- Sr<sub>2</sub>FeTiO<sub>6</sub> (I4/m), (211) slab: r2SCAN meta-GGA surface energy γ 1.0 J m⁻²
- Cr<sub>2</sub>AlC MAX phase: r2SCAN meta-GGA density 5.27 g/cc, E<sub>hull</sub> (compound itself excluded from the hull) -7 meV/atom, atomisation energy per atom 4.68 eV/atom, D(E<sub>F</sub>) 0.44 per eV per atom [observed: density 5.24 g/cm³ (theoretical (X-ray) density)]
- WRe<sub>5</sub>Ga<sub>6</sub>Si<sub>6</sub> (Pmm2): r2SCAN meta-GGA modulus of rigidity (G) 163 GPa, Young's modulus 392 GPa
- CoGa2Al2 (P4mm), (100) surface, no spin: r2SCAN meta-GGA surface energy γ 0.7 J m⁻²
- LaTh2GeSi4 (Amm2): HSE06 hybrid DFT mean atomic volume 22 Å³ per atom
- Fe<sub>5</sub>Ge<sub>2</sub>B (I4/mcm): r2SCAN meta-GGA modulus of rigidity (G) 66 GPa, Young's modulus 170 GPa
- Pt<sub>4</sub>Si (R-3m): r2SCAN meta-GGA ΔE<sub>f</sub> -0.3 eV/atom
- Ag<sub>3</sub>Al<sub>5</sub>S<sub>9</sub> (P1): r2SCAN+rVV10 modulus of rigidity (G) 21 GPa, Young's modulus 55 GPa
- AlWO<sub>4</sub> (C2/m): HSE06 hybrid DFT calculated band gap E<sub>g</sub> 2.3 eV
- W<sub>2</sub>Pt<sub>4</sub>Cu (I4/mmm): r2SCAN meta-GGA modulus of rigidity (G) 114 GPa, Young's modulus 299 GPa
- CdI2-type TiTe<sub>2</sub>: linear response in LDA highest Stoner factor 0.61
- Li<sub>8</sub>Mn<sub>13</sub>O<sub>32</sub> (R32): r2SCAN meta-GGA ΔE<sub>f</sub> -2.0 eV/atom
- OsIr2 (Cmcm), (001) surface: RPBE E<sub>ad</sub> of N using RPBE -0.10 eV, E<sub>ad</sub> of O using RPBE 0.69 eV, ΔE_N* − ΔE_O* (RPBE) -0.79 eV
- LuHO (F-43m): r2SCAN meta-GGA magnetic moment 0.0 μB/atom
- SrAcAlTiO<sub>6</sub> (F-43m), (100) slab: r2SCAN meta-GGA (remark: may be polar) surface energy γ 1.6 J m⁻²
- KSc<sub>6</sub>Te<sub>6</sub>Se<sub>3</sub> (P-31m): r2SCAN+rVV10 compression modulus 25 GPa
- K5SbH3I (P4mm): HSE06 hybrid DFT calculated minimum direct band gap 2.39 eV, calculated E<sub>gap</sub> with SO coupling 2.22 eV
- Hf6AgC4S4 (P2/m): r2SCAN meta-GGA modulus of rigidity (G) 55 GPa, Young's modulus 140 GPa
- Sc<sub>3</sub>RuBr<sub>4</sub> (Pnma): r2SCAN+rVV10 modulus of rigidity (G) 14 GPa, Young's modulus 35 GPa
- Cd14SnSe16 (Cmm2): r2SCAN+rVV10 modulus of rigidity (G) 14 GPa, Young's modulus 38 GPa
- KMo<sub>6</sub>Se<sub>2</sub>S<sub>10</sub> (P-1): r2SCAN meta-GGA ΔE<sub>f</sub> -0.9 eV/atom
- Ba<sub>3</sub>FeSi<sub>2</sub>O<sub>8</sub> (C2/m): r2SCAN meta-GGA compression modulus 98 GPa
- ScAl<sub>3</sub>N<sub>4</sub> (Pm-3m): HSE06 hybrid DFT calculated minimum direct band gap 3.40 eV, density 4.14 g/cc, E<sub>hull</sub> (compound itself excluded from the hull) 283 meV/atom
- CaTa<sub>2</sub>O<sub>4</sub> (Pbcm): HSE06 hybrid DFT magnetic moment 0.0 μB/atom
- ZnTiNb<sub>2</sub>O<sub>8</sub> (P-4m2): r2SCAN meta-GGA density 4.69 g/cc, E<sub>hull</sub> (compound itself excluded from the hull) 67 meV/atom, atomisation energy per atom 6.23 eV/atom
- NaHoP<sub>4</sub>O<sub>12</sub> (P2<sub>1</sub>/c): r2SCAN meta-GGA compression modulus 57 GPa
- MnNi<sub>3</sub>Al<sub>4</sub> (R-3m): r2SCAN meta-GGA modulus of rigidity (G) 53 GPa, Young's modulus 141 GPa
- NiCuSb2 (Pmma), (012) surface, no spin: r2SCAN meta-GGA electron work function 4.5 eV
- Ba<sub>10</sub>RuO<sub>11</sub> (Immm): r2SCAN meta-GGA magnetic moment 0.0 μB/atom
- YNb<sub>4</sub>S<sub>8</sub> (P6<sub>3</sub>/mmc): r2SCAN meta-GGA mean atomic volume 21 Å³ per atom
- Fe<sub>3</sub>Pd (Fm-3m): r2SCAN meta-GGA maximum on-site magnetic moment 3.17 μ_B, J<sub>s</sub> 2.08 T, modulus of the electron spin polarization P(E<sub>F</sub>) 57 %, min(E<sub>non</sub>-FM) − E<sub>FM</sub> 172 meV per magnetic atom
- LaBS<sub>3</sub> (Pna2<sub>1</sub>): r2SCAN meta-GGA modulus of rigidity (G) 24 GPa, Young's modulus 63 GPa